DFT results

Task: estimate the rev-vdW-DF2//r2SCAN+rVV10 result for the etch step (*O)SiF3 + HCl(g) → *OH + SiClF3(g) (HCl breaking the last Si-O back bond) on (101) surface of α-cristobalite SiO2 with a single-silanol density of 4.9 nm⁻² (computational cell spanning 1.63 nm² in the surface plane) (remark: not checked against measurements).
Answer: ΔE_ads prior to reaction (< 0 when bound) -0.40 eV, energy of the separated products relative to the separated reactants 0.42 eV, E(adsorbed products) − E(separated reactants) 0.15 eV and desorption energy E_des of the volatile product 0.27 eV

Q: What does RPBE//r2SCAN+rVV10 give for the reaction GeCl2(g) → GeCl2* (addition to dangling bonds; the Ge atom bridges the two sites) at the two atoms of one dimer (bare Ge and bare Ge) on otherwise H-passivated Si(001)-2×1 surface (cell cross-section 2.36 nm² parallel to the surface) (remark: not checked against measurements; one of the step's bonds has already formed)?
A: The adsorption energy of the reactant before it reacts (negative values mean binding) is -0.15 eV.

Q: What does RPBE//r2SCAN+rVV10 give for the reaction SiCl2(g) + H* → SiHCl2* (insertion in a surface bond) at a surface Si atom on 4H-SiC(11-20) covered with H (cell cross-section 1.07 nm² parallel to the surface) (remark: not checked against measurements)?
A: The adsorption energy of the reactant before it reacts (negative values mean binding) is 0.06 eV and the ΔE_rxn from the separated reactants to the product is -0.70 eV.

Q: What does r2SCAN+rVV10 give for the ligand transfer F* + BBr3 → Br* + BFBr2, which hands Br to a top Hf atom (originally bonded to 5 F and 3 O) on fluorine-terminated m-HfO2(-111) with a F surface density of 18.3 nm⁻² (simulation cell with a 1.31 nm² cross-section parallel to the surface) (remark: not checked against measurements; the starting site has a lower form; the surface is metastable, as it has a lower form)?
A: The ΔE_ads before reaction (negative if bound) is -0.46 eV and the ΔE_rxn (separated reactants → separated products, lowest-energy surface configuration found) is -0.22 eV.

Task: estimate the HSE06-D3(BJ)//r2SCAN+rVV10 result for the reaction SiH4(g) + Cl* → H* + SiH3Cl(g) (exchange with a surface group; the two bonds swap partners) at a surface Ge atom on Cl-covered Ge(111) (1.25 nm² cell) (remark: not checked against measurements).
Answer: adsorption energy of the reactant before it reacts (negative values mean binding) -0.18 eV, overall reaction energy, from separated reactants to separated products -0.22 eV, reaction energy to the adsorbed product state, referenced to the separated reactants, before desorption -0.53 eV and energy of desorption of the gaseous product 0.31 eV

Q: What does r2SCAN+rVV10 give for the reaction SiH4(g) → SiH3* + H* (dissociative adsorption) at neighbouring atoms of two dimers in one row (bare Si and bare Si) on clean Si(001) 2×1 (cell cross-section 2.36 nm² parallel to the surface) (remark: not checked against measurements)?
A: The adsorption energy of the reactant before it reacts (negative values mean binding) is -0.43 eV.

Task: estimate the HSE06-D3(BJ)//r2SCAN+rVV10 with a ωB97M-V cluster correction result for the etch step (*N)SnF3 + H2O(g) → *NH + SnF3(OH)(g) (H2O breaking the last Sn-N back bond; once the site has reacted with 2 HF; Sn in place of the reacting Si atom; the site also has a dative bond to *NH; the site also has a dative bond to *NH2) on β-Si3N4(0001) with 6.0 NH2 and 6.0 NH per nm² (1.50 nm² cell) (remark: not checked against measurements).
Answer: ΔE_ads prior to reaction (< 0 when bound) -0.52 eV, energy of the separated products relative to the separated reactants 1.67 eV, E(adsorbed products) − E(separated reactants) -0.82 eV and desorption energy E_des of the volatile product 2.49 eV

Task: estimate the r2SCAN+rVV10 result for the ligand transfer F* + Sn(acac)2 → acac* + SnF(acac), which hands acac to a top Zn atom (originally bonded to 4 F and 1 O) on fluorinated wurtzite ZnO (10-10) surface with an F coverage of 11.9 nm⁻² (simulation cell with a 1.34 nm² cross-section parallel to the surface) (remark: not checked against measurements; the surface is metastable, as it has a lower form).
Answer: ΔE_ads before reaction (negative if bound) -1.69 eV, reaction energy to the adsorbed products, referenced to the separated reactants, excluding desorption -2.52 eV and ΔE_rxn (separated reactants → separated products, lowest-energy surface configuration found) -1.03 eV